First-principles data

| Compound | Symmetry | System | Method | Result | lab value |
|---|---|---|---|---|---|
| 4H-GeC | P63mc | +2% biaxial strain in the (0001) plane | GW (G0W0 from PBE) | calculated lowest direct band-gap energy E_dir 3.423 eV | - |
| Ni4GeSi3 | No. 146 | - | PBE | mean atomic volume 12.0 Å3/atom | - |
| NbAg | No. 65 | constrained to the MoAg lattice | PBEsol | density of states within about 0.2 eV of the Fermi energy 0.691 states/eV per atom; Hill shear modulus 53.87 GPa; aggregate Young's modulus Y (VRH) 149.2 GPa | - |
| boron nitride (BN) | No. 225 | - | r2SCAN+rVV10 | bulk elastic modulus 400 GPa | BN (cubic, F-43m): bulk modulus = 369 GPa |